First-principles data

Compound & Space group & Case & Method & Volume [Å³ per atom] \\
\hline
ScGaAl2N4 & P-42m & +0.8% equibiaxial strain in (001) & GGA-PBE & 12 \\
Li3CuB4C4 & P2/m & +1.5% strain applied along the [001] axis & GGA-PBEsol & 8 \\